{"compound": "amorphous Al2O3 on amorphous In3GaZn2O8", "system": "O atom (bonded to 3 Al at 1.73 to 2.06 Å; 4.7 Å from the defect's centre; 4.2 Å into the amorphous Al2O3 from the other interface) at an O vacancy (charge 0; 3.3 Å into the amorphous Al2O3 from the interface) in a stack", "method": "HSE06 ΔSCF", "remark": "atoms' shifts narrowly missed their lab check; one small model of the interface", "core-level O 1s binding-energy shift (relative to the mean line inside the amorphous Al2O3 without the defect) [eV]": -0.60}
{"compound": "gas-phase ion-pair formation e⁻ + Rh(iPr-amd)(C2H4) → Rh(iPr-amd)⁻ + C2H4⁺ + e⁻", "system": "iPr-amd: N,N'-diisopropylacetamidinato", "method": "r2SCAN-D4//ωB97X-D3(BJ)", "remark": "not checked against measurements; a ground state's spin is unsure", "thermochemical threshold energy at 0 K [eV]": 11.81}
{"compound": "amorphous GaZnO_x (Ga/Zn = 1/1)", "system": "O atom (bonded to 2 Ga and 1 Zn at 1.85 to 2.01 Å), defect-free, quenched sample 7", "method": "r2SCAN with semicore states", "remark": "such values missed their lab check; a learned potential made the glass; the sign means little, as η is near 1", "quadrupole coupling C_Q of ¹⁷O [MHz]": 4.64}
{"compound": "amorphous Ga2O3", "system": "Ga atom (bonded to 5 O; to 4 O without the defect; 2.69 Å from the defect) at interstitial H (charge +1; as a hydroxyl; nearest metals Ga at 2.4 Å, Ga at 2.5 Å, Ga at 2.7 Å, Ga at 3.0 Å and Ga at 3.5 Å)", "method": "HSE06 on r2SCAN geometries", "remark": "such values missed their lab check; a learned potential made the glass; includes a lasting rearrangement of the glass; the sign means little, as η is near 1", "quadrupole coupling C_Q of ⁷¹Ga [MHz]": 15.1}
{"compound": "clean (110) surface of molybdenum", "system": "band of the bend of CH bonded to two C and two Mo (mixed with the C-C stretch of CH bonded to two C and two Mo; the 5th highest in wavenumber of 7 such; 2 modes per cell) at the reacting site after the step RuCp2 → Ru(C5H5)* + C5H5*, 1.1 nm² cell", "method": "r2SCAN+rVV10", "remark": "such values missed their lab check in r2SCAN+rVV10; the product may have lower forms", "harmonic wavenumber (intensity-weighted mean) [cm-1]": 924, "harmonic wavenumber with D in place of H [cm-1]": 737}
{"compound": "amorphous InZnO_x (In/Zn = 5/1)", "system": "O atom (of a hydroxyl; neighbours Zn at 1.96 Å (which has 4 O), In at 2.21 Å (6 O), In at 2.39 Å (6 O); H at 1.009 Å; 1.01 Å from the defect) at interstitial H (charge +1; as a hydroxyl; nearest metals Zn at 2.4 Å, In at 2.6 Å, In at 2.7 Å, In at 2.8 Å and Zn at 2.8 Å)", "method": "r²SCAN", "remark": "not checked against measurements; a learned potential made the glass; without the cell's charged background, about 0.2 eV higher per unit of positive charge; with the core hole its sign may differ", "initial-state O 1s binding-energy shift (relative to its element's mean in the defect-free film) [eV]": 0.64, "initial-state O 1s binding-energy shift (relative to the same atom without the defect) [eV]": 1.34}
{"compound": "reaction Ni(CH2CHCH2)* + O* → Ni(CH2CHCH)* + OH* on the Ni(111) surface", "method": "harmonic transition-state theory on optB88-vdW//rev-vdW-DF2", "remark": "the same calculation in rev-vdW-DF2 missed its lab check on barriers", "log10 of the forward rate constant in s⁻¹ (200 °C, per site at unit coverages)": -1.3, "log10 of the forward rate constant in s⁻¹ (300 °C, per site at unit coverages)": 1.0, "log10 of the forward rate constant in s⁻¹ (400 °C, per site at unit coverages)": 2.6, "log10 of the backward rate constant in s⁻¹ (300 °C, per site at unit coverages)": 4.0}
{"compound": "SnF4(001) slab", "system": "reaction Sn(NH2)2* + 2 F* → Sn vacancy + SnF2(NH2)2(g) at a top Sn atom (originally bonded to 6 F), 1.65 nm² cell", "method": "ωB97M-V//r2SCAN+rVV10", "remark": "not checked against measurements", "desorption energy of the etch product [eV]": 4.86}